Calculated properties

Task: estimate the vdW-DF3-opt2 result for the (110) surface plane of V5CoPt4 (P4/mmm) (7.5 Å film).
Answer: work function 5.01 eV

Q: What does GGA-PBEsol give for a neutral In vacancy in Sr2In2Bi2As (C2/m) (28-atom cell)?
A: The density of states within about 0.4 eV of the Fermi level is 0.346 states/eV per atom.

Task: estimate the HSE06 hybrid DFT result for Cs3Ca3SeI8 (P1) (middle pair) (remark: doubtful: the reference from which the result counts may be unsound).
Answer: interaction energy of the pair (negative for attraction) -1.171 eV

Task: estimate the r2SCAN meta-GGA result for neutral V(P) in LaCo2SiP (I4mm) (25-atom cell, from the pure elements).
Answer: formation energy 4.45 eV

Task: estimate the HSE06 hybrid DFT result for SmCuSb2 (P4/nmm).
Answer: density of states within about 0.2 eV of the Fermi level 0.505 states/eV per atom, spin polarisation near the Fermi level 42.82 % and largest spin moment on one atom 5.716 μB

Task: estimate the GGA-PBEsol result for the (001) surface plane of Ta2WC3 (I4/mmm) (13.2 Å film).
Answer: work function 3.96 eV

Task: estimate the MVS result for the (11-20) surface of B4PAs2Sb (R3m) (8.5 Å film).
Answer: ionization potential 5.32 eV

Q: What does HSE06 hybrid DFT give for the (100) surface of ScRhAu2 (I4/mmm) (9.7 Å film) (remark: doubtful: it includes the strain energy of another functional's geometry)?
A: The surface energy is 1.73 J/m2.

Task: estimate the r²SCAN+SOC result for a neutral Sr vacancy (site 2 of 2) in Sr3ScTa2O9 (P-3m1) (30-atom cell, from the pure elements) (remark: doubtful: it includes the strain energy of another functional's geometry).
Answer: formation energy 1.85 eV

Q: What does GGA-PBEsol give for HfWO4 (Cmmm)?
A: The bulk modulus is 251 GPa.

Q: What does r2SCAN meta-GGA give for Ru2CuCo2 (Cm)?
A: The magnetic moment is 0.87 μB/atom.

Q: What does WC give for Sb(Ti) in MgTiF6 (R-3) (1 in 4) (remark: doubtful: it includes the strain energy of another functional's geometry)?
A: The substitution energy is 6.79 eV.

Q: What does r²SCAN-L give for Zr2CoNiGe2 (Pmc21)?
A: The density of states within about 0.4 eV of the Fermi level is 0.674 states/eV per atom.

Q: What does LAK give for neutral V(La) (site 2 of 2) in La2YScO6 (Pm) (30-atom cell, from the pure elements) (remark: doubtful: it includes the strain energy of another functional's geometry)?
A: The formation energy is 11.42 eV.

Task: estimate the HISS result for the (001) surface plane of Ru2CoAl2 (I4/mmm) (14.0 Å film).
Answer: density of states within about 0.2 eV of the Fermi level 0.243 states/eV per atom, spin polarisation near the Fermi level 10.62 % and largest spin moment on one atom 2.424 μB

Task: estimate the DD-RSH-CAM result for N(O) (2-fold site) in CaP2O4H4 (C2/c) (1 in 16) (remark: doubtful).
Answer: calculated widest gap near the Fermi level 5.977 eV

Task: estimate the GGA-PBEsol result for CeNi2Ge2 (I4/mmm).
Answer: lattice constant a 4.081 Å, lattice constant c 9.652 Å, density 8.320 g/cm³, mean distance to the nearest neighbour 2.506 Å and shortest distance between two atoms 2.345 Å
As measured, it has a = 4.15, c = 9.84 Å (CeGa2Al2 (BaAl4) type, X-ray diffraction).

Task: estimate the HSE06 hybrid DFT result for a neutral W vacancy (next to 2 Ti and 6 W) in TiW7 (Im-3m) (32-atom cell).
Answer: density of states within about 0.4 eV of the Fermi level 0.461 states/eV per atom

Q: What does r2SCAN meta-GGA give for Mn substituting for Si in stannite Cu2HgSiTe4 (I-42m) (1 in 4) (remark: doubtful: the moment doesn't fit the electron count, so bands are partly filled on this k-mesh)?
A: The net spin moment of the cell is 3.223 μB and the largest spin moment on one atom is 4.178 μB.

Task: estimate the GGA-PBEsol result for a neutral Co-on-Nb antisite in NbCo4Cu (F-43m) (24-atom cell, from the pure elements).
Answer: formation energy 2.62 eV

Task: estimate the optB88-vdW result for Ta3NbNi4Pt4 (Pmm2) (remark: doubtful: it includes the strain energy of another functional's geometry).
Answer: formation energy -0.51 eV/atom

Task: estimate the HISS+SOC result for the (100) surface of InGa4AsSb4 (Imm2) (6.5 Å film).
Answer: calculated band gap 0.75 eV

Task: estimate the DFT-LDA result for the (11-20) surface plane of ordered Mg0.5Hg0.5S (R-3m) (7.9 Å film).
Answer: ionization potential 6.25 eV

Q: What does WC give for CuTaNbSb3 (I212121) (remark: doubtful: it includes the strain energy of another functional's geometry)?
A: The formation energy is -0.09 eV/atom.